When a single Au adatom at a B step (with a triangular microfacet) of Os(0001) is calculated with r2SCAN+rVV10, the energy at the step's foot relative to the terrace is -0.526 eV.